monoclinic LiMn4O8 (Pm, no. 6) / r²SCAN+U / largest atomic moment: 3.26 μB / magnetisation: 0.00 T / lead of parallel spins over the best other order: -3.2 meV per magnetic atom
vanadium dioxide(M1) / r²SCAN+U / largest atomic moment: 0.78 μB / magnetisation: 0.00 T / lead of parallel spins over the best other order: -3.9 meV per magnetic atom
monoclinic Mn2V5O8 (C2, no. 5) / r²SCAN+U / largest atomic moment: 3.84 μB / magnetisation: 0.00 T / lead of parallel spins over the best other order: -215 meV per magnetic atom
monoclinic lithium iron nitride (P21/m, no. 11) / r2SCAN / largest atomic moment: 3.04 μB / magnetisation: 0.00 T / lead of parallel spins over the best other order: -495 meV per magnetic atom
orthorhombic CdVF4 (Cmmm, no. 65) / r²SCAN+U (remark: the magnetic order is undecided) / largest atomic moment: 2.28 μB / magnetisation: 0.42 T / lead of parallel spins over the best other order: 0.0 meV per magnetic atom
rhombohedral Rb3Mo2Br9 (R3m, no. 160) / r²SCAN+U+rVV10 / largest atomic moment: 2.22 μB / magnetisation: 0.00 T / lead of parallel spins over the best other order: -38 meV per magnetic atom
orthorhombic Ba4CuO5 (Cmcm, no. 63) / r2SCAN / largest atomic moment: 0.47 μB / magnetisation: 0.00 T / lead of parallel spins over the best other order: -72 meV per magnetic atom
monoclinic K2ScCrO4 (P2/m, no. 10) / r²SCAN+U / largest atomic moment: 2.51 μB / magnetisation: 0.00 T / lead of parallel spins over the best other order: -1 meV per magnetic atom
orthorhombic Cs2NaFe3As4 (Ibam, no. 72) / r2SCAN / largest atomic moment: 3.03 μB / magnetisation: 0.00 T / lead of parallel spins over the best other order: -346 meV per magnetic atom
SrMnTeO6 (P312) / r²SCAN+rVV10 / largest atomic moment: 2.49 μB / magnetisation: 0.00 T / lead of parallel spins over the best other order: -3 meV per magnetic atom
orthorhombic uranium monosilicide (Cmcm, no. 63) / r2SCAN / largest atomic moment: 0.94 μB / magnetisation: 0.00 T / size of the spin polarisation at Fermi level: 0.0 % / lead of parallel spins over the best other order: -28 meV per magnetic atom
tetragonal W2CoIr4Ga (P4/mmm, no. 123) / r2SCAN / largest atomic moment: 2.17 μB / magnetisation: 0.00 T / size of the spin polarisation at Fermi level: 0.0 % / lead of parallel spins over the best other order: -14 meV per magnetic atom
FeGeP2 (I-42d) / r2SCAN / largest atomic moment: 2.83 μB / magnetisation: 0.00 T / size of the spin polarisation at Fermi level: 0.0 % / lead of parallel spins over the best other order: -276 meV per magnetic atom
tetragonal CrV2O6 (P42/mnm, no. 136) / r2SCAN / largest atomic moment: 2.24 μB / magnetisation: 0.53 T / size of the spin polarisation at Fermi level: 100 % / lead of parallel spins over the best other order: 27 meV per magnetic atom
K2RhS2 (Immm) / r2SCAN / largest atomic moment: 0.50 μB / magnetisation: 0.00 T / lead of parallel spins over the best other order: -1 meV per magnetic atom
trigonal manganese hexafluorosilicate (P-31c, no. 163) / r²SCAN+U / largest atomic moment: 4.31 μB / magnetisation: 0.00 T / lead of parallel spins over the best other order: -0.7 meV per magnetic atom
orthorhombic MnFeCo2B2 (Fmm2, no. 42) / r2SCAN / largest atomic moment: 2.72 μB / magnetisation: 1.68 T / size of the spin polarisation at Fermi level: 37 % / lead of parallel spins over the best other order: 51 meV per magnetic atom
CaFe2SiO6 (Cc) / r²SCAN+U / largest atomic moment: 3.88 μB / magnetisation: 0.00 T / lead of parallel spins over the best other order: -207.5 meV per magnetic atom
Ca2CoMnO6 (P21/c) / r²SCAN+U / largest atomic moment: 2.64 μB / magnetisation: 0.45 T / lead of parallel spins over the best other order: 4 meV per magnetic atom
monoclinic K2AgCoF6 (C2/m, no. 12) / r²SCAN+U / largest atomic moment: 3.08 μB / magnetisation: 0.00 T / lead of parallel spins over the best other order: -15.7 meV per magnetic atom
orthorhombic europium dichloride (Pnma, no. 62) / r²SCAN+rVV10 / largest atomic moment: 6.87 μB / magnetisation: 1.11 T / lead of parallel spins over the best other order: 2 meV per magnetic atom
rhombohedral V2Fe4BeZn (R-3m, no. 166) / PBEsol / largest atomic moment: 0.62 μB / magnetisation: 0.23 T / size of the spin polarisation at Fermi level: 80 %
monoclinic Mn2VO4 (Cm, no. 8) / r2SCAN / largest atomic moment: 3.99 μB / magnetisation: 0.00 T / size of the spin polarisation at Fermi level: 0.0 %
hexagonal perovskite rubidium nickel chloride / r²SCAN+rVV10 / largest atomic moment: 1.59 μB / magnetisation: 0.00 T / lead of parallel spins over the best other order: -10 meV per magnetic atom [experiment: ordered moment = 1.6 μB (for Ni, extrapolated to 0 K)]